DFT results

Q: What does r2SCAN meta-GGA give for a (1 0 1) slab of La2Pt4B in C2/m?
A: The surface energy σ is 0.96 J/m^2.

Q: What does r²SCAN+rVV10 give for a (11-20) slab of Cd4TeS3 in R3m?
A: The surface energy σ is 0.44 J/m^2.

Q: What does r2SCAN meta-GGA give for the (0001) surface of Fe5Co4Ge in R-3m?
A: The surface energy σ is 2.22 J/m^2.

Task: estimate the r²SCAN+rVV10 result for a (1 1 -1) slab of Ba2GeSb2 in P2_1/c.
Answer: surface energy σ 0.56 J/m^2

Q: What does r²SCAN+rVV10 give for a (0 1 0) slab of Y5InTe4 in Immm?
A: The surface energy σ is 0.64 J/m^2.

Q: What does r²SCAN+rVV10 give for a (0 0 1) slab of Cu3AlSe4 in I-42m?
A: The surface energy σ is 0.66 J/m^2.

Task: estimate the r2SCAN meta-GGA result for the (100) surface of Mg4Rh7As6 in Im-3m.
Answer: surface energy σ 1.42 J/m^2

Q: What does r2SCAN meta-GGA give for the (201) surface of CoS2 in Pa-3?
A: The surface energy σ is 0.84 J/m^2.

Q: What does r²SCAN+rVV10 give for a (2 2 -1) slab of MgHg2Te3 in Cc?
A: The surface energy σ is 0.37 J/m^2.

Q: What does r2SCAN meta-GGA give for a (0 0 1) slab of BaZnAs2O7 in P2_1/c?
A: The surface energy σ is 0.71 J/m^2.

Q: What does r2SCAN meta-GGA give for the (100) surface of Na8TbPaMo8O32 in I-4 (remark: perhaps lowered by a distortion)?
A: The surface energy σ is 0.65 J/m^2.

Task: estimate the r²SCAN+rVV10 result for a (1 1 0) slab of LiMgPdSb in F-43m.
Answer: surface energy σ 0.66 J/m^2

Task: estimate the r2SCAN meta-GGA result for a (1 0 -1) slab of double perovskite Ca2ScTaO6.
Answer: surface energy σ 1.37 J/m^2

Q: What does DFT (PBEsol) give for a (2 3 1) slab of TiIrGe in Ima2?
A: The surface energy σ is 1.75 J/m^2.

Q: What does r2SCAN meta-GGA give for a (0 4 1) slab of Zn15RhO16 in Cm?
A: The surface energy σ is 1.07 J/m^2.

Task: estimate the r2SCAN meta-GGA result for a (2 1 1) slab of HfGe in Immm (remark: perhaps lowered by a distortion).
Answer: surface energy σ 1.17 J/m^2

Q: What does r2SCAN meta-GGA give for the (041) surface of Zr3ZnGa3 in Cmcm?
A: The surface energy σ is 1.74 J/m^2.

Q: What does r²SCAN+U give for the (11-21) surface of Ba3Fe3NbSi2O14 in P321?
A: The surface energy σ is 0.98 J/m^2.

Task: estimate the r2SCAN meta-GGA result for the (311) surface of C15 CaPt2 in Fd-3m.
Answer: surface energy σ 1.42 J/m^2

Task: estimate the r²SCAN+rVV10 result for the (111) surface of stannite Cu2HgGeTe4 in I-42m.
Answer: surface energy σ 0.51 J/m^2

Q: What does r2SCAN meta-GGA give for a (1 0 0) slab of FeCo3 in Pm-3m?
A: The surface energy σ is 2.52 J/m^2.

Task: estimate the r2SCAN meta-GGA result for the (100) surface of Mg2SnGeP4 in I-4.
Answer: surface energy σ 0.94 J/m^2

Task: estimate the r2SCAN meta-GGA result for a (1 2 1) slab of kesterite Ag2ZnSiSe4.
Answer: surface energy σ 0.40 J/m^2

Task: estimate the r2SCAN meta-GGA result for a (0 0 1) slab of Ba2ReN3 in Cmce.
Answer: surface energy σ 0.47 J/m^2